Simulation summary

Calculations on MoO2Cl2 adsorbed on bare Ge(100), with buckled dimers (p(2×2)) (coverage 0.78 per nm², intact) with r2SCAN+rVV10 yield a shortest adsorbate–surface Mo–Ge distance of 2.75 Å, a shortest adsorbate–surface Cl–Ge distance of 2.44 Å, a shortest adsorbate–surface O–Ge distance of 1.99 Å, a maximum change in Mo–Cl bond length upon adsorption of 0.278 Å and a maximum change in Mo–O bond length upon adsorption of 0.105 Å. Calculations on MoCl₅(ads) on Si₀.₅Ge₀.₅(100)-(2×1)-H, with two H per dimer, one on each atom (undissociated, 0.82 molecules/nm²) with r2SCAN+rVV10 (remark: one random arrangement of the alloy; a bond of the surface opens) yield a shortest adsorbate–surface Mo–Ge distance of 2.63 Å, a shortest adsorbate–surface Cl–Ge distance of 2.35 Å and a maximum change in Mo–Cl bond length upon adsorption of 0.329 Å.